| crystal | symmetry | system | functional | result |
|---|---|---|---|---|
| Sc2TiTe4 | C2/m | - | r2SCAN+rVV10 shifted to the HSE06 gap | computed absorption threshold measured from the band-gap energy 0.19 eV; direct optical absorption onset E$_{onset}$ at 10 μm⁻¹ 1.23 eV; absorption coefficient at 589 nm from direct transitions 27 per μm; ideal PCE at 0.5 μm absorber thickness (direct transitions only) 24.0 % |
| rhombohedral W$_{2}$MnFe$_{3}$ | R-3m | - | r²SCAN | first-neighbor distance r(Fe–Fe) 2.37 Å; NN Mn–Fe separation 2.41 Å; NN W–Mn separation 2.78 Å |
| monoclinic C$_{12}$H$_{7}$N$_{2}$O$_{7}$Pr | Cc | - | r2SCAN+rVV10 | cell volume per atom 10 Å³/atom |
| rhombohedral InSnSbSe | R3m | Sn-119 Mossbauer data | r2SCAN+rVV10 | Sn isomer shift relative to CaSnO$_{3}$ or SnO$_{2}$ 3.27 mm/s; quadrupolar splitting for Sn 1.55 mm/s; electric field gradient V$_{zz}$ at Sn -18.7 ×10²¹ V/m²; Sn quadrupolar asymmetry parameter η$_{Q}$ 0.00 |
| rhombohedral TlCr$_{2}$Te$_{4}$ | R-3m | - | r2SCAN+rVV10 | Cr-projected spin moment magnitude from a calculation with spin-orbit coupling 3.18 μ_B; Te-projected spin moment magnitude from a calculation with spin-orbit coupling 0.17 μ_B |
| monoclinic Na$_{2}$CdPt$_{2}$O$_{6}$ | C2/m | - | r²SCAN | E$_{f}$ -1.1 eV atom⁻¹ |
| orthorhombic Nb$_{5}$Ru$_{6}$Zn | Cmmm | - | r²SCAN | electric field gradient V$_{zz}$ at Zn 0.27 ×10²¹ V/m²; Zn quadrupolar asymmetry parameter η$_{Q}$ 0.64; magnitude of the Zn quadrupole coupling constant 0.800 MHz; frequency of the uppermost Zn NQR line 0.225 MHz |
| Y2NiRu | Fm-3m | - | r²SCAN | rigidity modulus 48.7 GPa; modulus of elasticity 126 GPa; Poisson ratio 0.29; ρ 7.20 g/cm³; B 100 GPa; A$_{U}$ 0.06 |